Computed values

With PW91, we obtain for a Zn substitutional on Al (ZnAl) (3-fold site) in IrAl3 [P6_3/mmc] (16.7% Zn) a density of electronic states g(E) within roughly 0.4 eV on either side of the Fermi level of 0.162 states/eV per atom.